[r2SCAN+rVV10] otherwise uncovered (001) face of silicon in its 2×1 reconstruction, band of the Ge-H stretch of GeH bonded to three Si (one mode per cell) at the reacting site before the step Cl* + H* → HCl(g) (at the two atoms of one dimer (Si-Cl and Ge-H)), A_cell = 2.4 nm² (remark: not checked against measurements): IR intensity per cell from the dynamic dipole normal to the surface = 16 km/mol
[GGA-PBEsol] hydroxylated monoclinic HfO2(-111), with 2.3 terminal OH and 2.3 bridging OH per nm², band of the antisymmetric Hf-O stretch of O bonded to three Hf and Mo (mixed with the Hf-O stretch of O bonded to Hf and Mo; Mo-O stretch of O bonded to three Hf and Mo; one mode per cell) at the reacting site before the step O-MoO2Cl* + H2O → O-MoO2(OH)* + HCl (earlier: MoO2Cl2 binds at O-H and loses Cl as HCl), 1.3 nm² cell (remark: not checked against measurements; less sure, as it couples to atoms that were held): IR intensity per cell from the dynamic dipole normal to the surface = 0.0 km/mol
[GGA-PBEsol] α-cristobalite SiO2(101) with 4.9 single silanols per nm², band of the symmetric N-C stretch of CH3 bonded to N (2 modes per cell) at the reacting site before the step O-Hf(C5H5)(NMe2)2* → O-HfH(C5H5)(NMe2)* + MeN=CH2 (earlier: HfCp(NMe2)3 binds at O-H and loses NMe2 as HNMe2), 1.6 nm² cell (remark: not checked against measurements; rough, from few k-points): in-plane IR intensity per cell (x + y) = 100 km/mol
[r2SCAN+rVV10] β-Si₃N₄(0001) with 6.0 NH₂/nm² and 6.0 NH/nm², band of the scissor of NH2 bonded to Si (3 modes per cell) at the reacting site before the step N-H* + SiPh(OMe)3 → N-SiPh(OMe)2* + MeOH, A_cell = 1.5 nm² (remark: not checked against measurements): IR intensity per cell from the dynamic dipole normal to the surface = 94 km/mol